According to r2SCAN, Na3Sn2ClF6 (R-3c) (remark: without LO-TO splitting) has a maximum zone-center phonon frequency (no LO-TO splitting) of 505 cm⁻¹.
At the r2SCAN level, Heusler Ni2TaAl (remark: without LO-TO splitting) shows a maximum zone-center phonon frequency (no LO-TO splitting) of 307 cm⁻¹.
At the r2SCAN level, Ag4TeO5 (I4/m) (remark: without LO-TO splitting) shows a maximum zone-center phonon frequency (no LO-TO splitting) of 684 cm⁻¹.
At the r2SCAN+rVV10 level, K8TiAs4 (Fd-3m) (remark: without LO-TO splitting) shows a maximum zone-center phonon frequency (no LO-TO splitting) of 269 cm⁻¹.
According to r2SCAN, SrLa5F17 (Cm) (remark: has imaginary modes; without LO-TO splitting) has a maximum zone-center phonon frequency (no LO-TO splitting) of 441 cm⁻¹.
At the r2SCAN level, Ca2LaTaN4 (Pmn21) (remark: without LO-TO splitting) shows a maximum zone-center phonon frequency (no LO-TO splitting) of 798 cm⁻¹.
At the r2SCAN+rVV10 level, SrSn5Te6 (C2/m) (remark: has imaginary modes; without LO-TO splitting) shows a maximum zone-center phonon frequency (no LO-TO splitting) of 135 cm⁻¹.
According to r2SCAN, La2Pt2O7 (Fd-3m) (remark: without LO-TO splitting) has a maximum zone-center phonon frequency (no LO-TO splitting) of 613 cm⁻¹.
According to r2SCAN+U, Ag2NiPdO4 (P2/m) (remark: without LO-TO splitting) has a maximum zone-center phonon frequency (no LO-TO splitting) of 638 cm⁻¹.
At the r2SCAN+rVV10 level, Te2O3F2 (P-1) (remark: without LO-TO splitting) shows a maximum zone-center phonon frequency (no LO-TO splitting) of 733 cm⁻¹.
According to r2SCAN, Ba3Y(BO3)3 (R-3) (remark: without LO-TO splitting) has a maximum zone-center phonon frequency (no LO-TO splitting) of 1284 cm⁻¹.
At the r2SCAN level, MgInRhO4 (P4122) (remark: without LO-TO splitting) shows a maximum zone-center phonon frequency (no LO-TO splitting) of 665 cm⁻¹.
At the r2SCAN+rVV10 level, Cs2PtSb2 (Cmcm) (remark: without LO-TO splitting) shows a maximum zone-center phonon frequency (no LO-TO splitting) of 214 cm⁻¹.
At the r2SCAN+U level, Mn2TiO4 (P4322) (remark: without LO-TO splitting) shows a maximum zone-center phonon frequency (no LO-TO splitting) of 677 cm⁻¹.
According to r2SCAN+rVV10, Ba2GaTe4 (P21/m) (remark: has imaginary modes; without LO-TO splitting) has a maximum zone-center phonon frequency (no LO-TO splitting) of 222 cm⁻¹.
According to r2SCAN, monoclinic Li2ZrO3 (C2/c) (remark: without LO-TO splitting) has a maximum zone-center phonon frequency (no LO-TO splitting) of 735 cm⁻¹.